Simulation summary

When HCl* on bixbyite Y₂O₃(111) fluorinated to 9.3 F per nm² (coverage 0.52 per nm², reacted: split into Cl (on Y) and H (on O), 1 Cl-H bond opened) is calculated with rev-vdW-DF2//r²SCAN+rVV10 (remark: not checked against measurements; one of several forms of this termination; other products may be lower), the ΔE_ads, reactive, from the gas phase (exothermic < 0) is -1.42 eV.
We ran rev-vdW-DF2//r²SCAN+rVV10 on HfI₄ on amorphous Si₃N₄ bearing NH₂ and NH at 4.3 and 4.3 per nm², respectively (coverage 0.86 per nm², reacted: split into HfI3 (on N) and I (on Si), 1 Hf-I bond opened) (remark: not checked against measurements; one small patch, and a learned potential made the glass; the surface is metastable, as it has a lower form; other products may be lower) and found that its ΔE_ads, reactive, from the gas phase (exothermic < 0) is -1.94 eV.
We ran scalar-relativistic PBE0 on an isolated pair of neutral Zn and Xe atoms (lowest electronic state found, relative to the separate atoms) (remark: not checked against measurements) and found that its E_int at R = 3.5 Å is 0.064 eV and its E_int at R = 3.75 Å is 0.023 eV.
When glide by [001] on the (010) slip plane of Si₂Ti (Cmcm) (slip between atomic layers separated by 1.58 Å, b > c > a) is calculated with RPBE on r²SCAN geometries (remark: not checked against measurements), the unstable stacking fault energy γ_usf with relaxation only normal to the slip plane is 2077 mJ/m².